DFT results

Crystal  Space group  System  Theory  Remark  Result  observed
Hf3Zr2TiN6  P-3m1  carbon-on-nitrogen substitution (site 2 of 3), 1 in 24  SevenNet-l3i5 (machine-learned potential)  -  substitution energy E_sub 1.39 eV  -
RhPdNi2Ge2  P4mm  neutral rhodium-site vacancy, 24-atom cell, from the pure elements  DFT (PBEsol)  -  defect formation energy 1.21 eV  -
ordered Mg0.5Zn0.5O  C222  -  hybrid DFT (HSE06)  -  calculated maximum bandgap in the neighbourhood of the Fermi energy 3.713 eV; calculated occupied-unoccupied gap 3.713 eV  Mg0.5Zn0.5O (alloy): band gap 4.5 eV (film)
CoNi3Cu2  P4mm  (110) surface, 3.5 Å film  r2SCAN+rVV10  doubtful: it includes the strain energy of another functional's geometry  surface energy σ 2.50 J/m2  -
MgRuCoGe  F-43m  (110) face, 10.4 Å film  hybrid DFT (HSE06)  -  near-Fermi-level density of states (DOS, window half-width ≈ 0.2 eV) 0.394 states/eV per atom  -
Ti3Pt  Pm-3n  Lu substituting for Pt, 1 in 8  DFT (r2SCAN)  -  near-Fermi-level density of states (DOS, window half-width ≈ 0.4 eV) 1.136 states/eV per atom  -
Fe2CoPd3  P4/mmm  (110) face, 7.5 Å film  hybrid DFT (HSE06)  doubtful: the cells may be in different spin or electronic states, so their differences needn't come from the stated change  near-Fermi-level density of states (DOS, window half-width ≈ 0.2 eV) 0.272 states/eV per atom; spin polarization near EF -35.59 %; largest on-site spin moment 3.560 μB  -
In4NAs3  Amm2  phosphorus-on-arsenic substitution (site 1 of 2), 1 in 12  WC  -  near-Fermi-level density of states (DOS, window half-width ≈ 0.4 eV) 0.177 states/eV per atom  -
Sn2GeS2Se4  -  bismuth-on-tin substitution in a sheet, 25% Bi  TASK  doubtful  net spin magnetic moment per cell 0.333 μB; largest on-site spin moment 0.045 μB  -
Ba2AuSb  -  film with its surfaces parallel to the (110) planes, about 12 Å thick (on the ordered crystal's own axes), with P for the outermost Sb  DFT (PBEsol)  -  valence band maximum below the vacuum level 2.96 eV  -
ordered PdGa0.25Al0.75  R3  neutral palladium-site vacancy (13-fold site), 32-atom cell, from the pure elements  MACE-MPA-0 (machine-learned potential)  -  defect formation energy 2.16 eV  -
RbKAuSb  Amm2  silicon-on-antimony substitution (10-fold site), 1 in 8  hybrid DFT (HSE06)  -  calculated occupied-unoccupied gap 0.735 eV; net spin magnetic moment per cell 1 μB; largest on-site spin moment 0.206 μB  -
Ba3Al2GeSi  -  film with its surfaces parallel to the (100) planes, about 11 Å thick (on the ordered crystal's own axes), with Cd for the outermost Al  BEEF-vdW  -  work function 3.17 eV  -
KTlCu2Cl4  I222  (010) surface, 11.0 Å film  hybrid DFT (HSE06)  -  calculated lowest direct bandgap 4.185 eV  -
ordered Hf0.5Ti0.5N  P63/mmc  neutral titanium-on-hafnium antisite defect, 32-atom cell, from the pure elements  DFT (PBEsol)  -  defect formation energy 0.09 eV  -
Ni3Sn-type Ti3In  -  manganese-on-titanium substitution, 1 in 18  r2SCAN+rVV10  -  spin polarization near EF -2.30 %; net spin magnetic moment per cell 2.809 μB; largest on-site spin moment 3.859 μB  -